Simulation summary

Compound  Symmetry  Functional  Remark  Result  measured
CrIrSi2  P2_1/c  DFT-r2SCAN  -  maximum magnetic moment on an individual atom 1.83 μ_B; energy of the lowest non-ferromagnetic order relative to the ferromagnetic state -45 meV per magnetic atom  -
LiTi2VN4  R-3m  DFT-r2SCAN  -  maximum magnetic moment on an individual atom 1.18 μ_B; magnetic polarization J 0.00 T; absolute value of the spin polarization at EF 0.00 %; energy of the lowest non-ferromagnetic order relative to the ferromagnetic state -126 meV per magnetic atom  -
Ni9Ge  P4/mmm  DFT-r2SCAN  the magnetic order is undecided  maximum magnetic moment on an individual atom 0.86 μ_B; magnetic polarization J 0.52 T; absolute value of the spin polarization at EF 72 %; energy of the lowest non-ferromagnetic order relative to the ferromagnetic state 0.0 meV per magnetic atom  -
LaMnF6  C2/c  r2SCAN+U  -  maximum magnetic moment on an individual atom 3.27 μ_B; magnetic polarization J 0.00 T; energy of the lowest non-ferromagnetic order relative to the ferromagnetic state -0.7 meV per magnetic atom  -
FeGa  P4/mmm  DFT-r2SCAN  -  maximum magnetic moment on an individual atom 2.60 μ_B; magnetic polarization J 0.00 T; absolute value of the spin polarization at EF 0.00 %; energy of the lowest non-ferromagnetic order relative to the ferromagnetic state -158 meV per magnetic atom  -
Ti3AuSb5  P4/mbm  r2SCAN+rVV10  the magnetic order is undecided  maximum magnetic moment on an individual atom 0.33 μ_B; magnetic polarization J 0.00 T; absolute value of the spin polarization at EF 0.00 %; energy of the lowest non-ferromagnetic order relative to the ferromagnetic state -1 meV per magnetic atom  -
CrBF6  P-1  r2SCAN+U  -  maximum magnetic moment on an individual atom 2.39 μ_B; magnetic polarization J 0.00 T; energy of the lowest non-ferromagnetic order relative to the ferromagnetic state -10 meV per magnetic atom  -
HgReCl6  P-31c  r2SCAN+rVV10  -  maximum magnetic moment on an individual atom 1.75 μ_B; magnetic polarization J 0.00 T; energy of the lowest non-ferromagnetic order relative to the ferromagnetic state -43 meV per magnetic atom  -
CuHf2O5  P2_12_12_1  DFT-r2SCAN  -  maximum magnetic moment on an individual atom 0.63 μ_B; magnetic polarization J 0.00 T; energy of the lowest non-ferromagnetic order relative to the ferromagnetic state -33 meV per magnetic atom  -
SrBiMn2ScO3  I4mm  DFT-r2SCAN  -  maximum magnetic moment on an individual atom 3.99 μ_B; magnetic polarization J 0.00 T; energy of the lowest non-ferromagnetic order relative to the ferromagnetic state -150 meV per magnetic atom  -
Y7B  P21  DFT-r2SCAN  -  maximum magnetic moment on an individual atom 0.40 μ_B; magnetic polarization J 0.19 T; absolute value of the spin polarization at EF 27 %  -
PdRu2O4  P2_1/c  DFT-r2SCAN  -  maximum magnetic moment on an individual atom 0.77 μ_B; magnetic polarization J 0.00 T; absolute value of the spin polarization at EF 0.00 %; energy of the lowest non-ferromagnetic order relative to the ferromagnetic state -29 meV per magnetic atom  -
Fe2SiO5  I4_1/amd  DFT-r2SCAN  -  maximum magnetic moment on an individual atom 3.92 μ_B; magnetic polarization J 0.00 T; energy of the lowest non-ferromagnetic order relative to the ferromagnetic state -118 meV per magnetic atom  -
Ni3Fe5AlCr3O15N  Cm  DFT-r2SCAN  -  maximum magnetic moment on an individual atom 3.85 μ_B; magnetic polarization J 0.41 T; energy of the lowest non-ferromagnetic order relative to the ferromagnetic state -215 meV per magnetic atom  -
KCu2F6  Ima2  r2SCAN+rVV10  -  maximum magnetic moment on an individual atom 0.98 μ_B; magnetic polarization J 0.00 T; absolute value of the spin polarization at EF 4 %; energy of the lowest non-ferromagnetic order relative to the ferromagnetic state -51 meV per magnetic atom  -
Fe2Ni2Ir  Pmmn  DFT-r2SCAN  the magnetic order is undecided  maximum magnetic moment on an individual atom 3.19 μ_B; magnetic polarization J 1.23 T; absolute value of the spin polarization at EF 28 %; energy of the lowest non-ferromagnetic order relative to the ferromagnetic state -15 meV per magnetic atom  -
ErFe3N4  Pnma  DFT-r2SCAN  4f moments left out  maximum magnetic moment on an individual atom 3.31 μ_B; magnetic polarization J 0.00 T  -
Ni6AlSi  P4/mmm  DFT-r2SCAN  -  maximum magnetic moment on an individual atom 0.26 μ_B; magnetic polarization J 0.17 T; absolute value of the spin polarization at EF 72 %; energy of the lowest non-ferromagnetic order relative to the ferromagnetic state 11 meV per magnetic atom  -
Fe2CoGa5  P4/mmm  DFT-r2SCAN  -  maximum magnetic moment on an individual atom 2.31 μ_B; magnetic polarization J 0.33 T; absolute value of the spin polarization at EF 39 %; energy of the lowest non-ferromagnetic order relative to the ferromagnetic state -6 meV per magnetic atom  -
Mn  P4132  DFT-r2SCAN  -  maximum magnetic moment on an individual atom 3.76 μ_B; magnetic polarization J 0.00 T; absolute value of the spin polarization at EF 0.00 %  Mn (α (A12), I-43m): ordered moment 0.5 μB (for Mn, 24g2 site)
Co2NiB  Pnma  DFT-r2SCAN  -  maximum magnetic moment on an individual atom 1.56 μ_B; magnetic polarization J 1.03 T; absolute value of the spin polarization at EF 59 %; energy of the lowest non-ferromagnetic order relative to the ferromagnetic state 15 meV per magnetic atom  -
MgMn4Ge3  Ama2  DFT-r2SCAN  -  maximum magnetic moment on an individual atom 3.56 μ_B; magnetic polarization J 0.00 T; absolute value of the spin polarization at EF 0.00 %; energy of the lowest non-ferromagnetic order relative to the ferromagnetic state -24 meV per magnetic atom  -
KCuNiF6  P4/nmm  r2SCAN+U  -  maximum magnetic moment on an individual atom 1.60 μ_B; magnetic polarization J 0.00 T; energy of the lowest non-ferromagnetic order relative to the ferromagnetic state -253 meV per magnetic atom  -
MoTcBr7  P2_1/m  r2SCAN+rVV10  -  maximum magnetic moment on an individual atom 1.98 μ_B; magnetic polarization J 0.00 T  -
johannsenite (CaMnSi2O6)  -  r2SCAN+U  -  maximum magnetic moment on an individual atom 4.22 μ_B; magnetic polarization J 0.00 T; energy of the lowest non-ferromagnetic order relative to the ferromagnetic state -9 meV per magnetic atom  -
NiSe4  C2/m  r2SCAN+rVV10  the magnetic order is undecided  maximum magnetic moment on an individual atom 0.33 μ_B; magnetic polarization J 0.02 T; absolute value of the spin polarization at EF 32 %; energy of the lowest non-ferromagnetic order relative to the ferromagnetic state 1 meV per magnetic atom  -
Li9Al13Cr6O30  P2/m  r2SCAN+U  -  maximum magnetic moment on an individual atom 2.81 μ_B; magnetic polarization J 0.00 T; energy of the lowest non-ferromagnetic order relative to the ferromagnetic state -382 meV per magnetic atom  -
SmFe10Si2  Immm  DFT-r2SCAN  4f moments left out  maximum magnetic moment on an individual atom 2.86 μ_B; magnetic polarization J 1.67 T; absolute value of the spin polarization at EF 37 %; energy of the lowest non-ferromagnetic order relative to the ferromagnetic state 177 meV per magnetic atom  SmFe10Si2 (ThMn12 type, I4/mmm): saturation moment per atom 1.18 μB (293 K)
CoIr3  I4/mmm  DFT-r2SCAN  -  maximum magnetic moment on an individual atom 2.08 μ_B; magnetic polarization J 0.57 T; absolute value of the spin polarization at EF 22 %; energy of the lowest non-ferromagnetic order relative to the ferromagnetic state 5 meV per magnetic atom  -
Hf3Co4Al  P4/mmm  DFT-r2SCAN  -  maximum magnetic moment on an individual atom 1.19 μ_B; magnetic polarization J 0.30 T; absolute value of the spin polarization at EF 89 %; energy of the lowest non-ferromagnetic order relative to the ferromagnetic state 64 meV per magnetic atom  -
ScMoO2  P-1  DFT-r2SCAN  -  maximum magnetic moment on an individual atom 1.28 μ_B; magnetic polarization J 0.00 T; absolute value of the spin polarization at EF 0.00 %  -
Mn4Ir2Pd5Cu  P4/mmm  DFT-r2SCAN  -  maximum magnetic moment on an individual atom 3.87 μ_B; magnetic polarization J 0.00 T; absolute value of the spin polarization at EF 0.00 %; energy of the lowest non-ferromagnetic order relative to the ferromagnetic state -209.5 meV per magnetic atom  -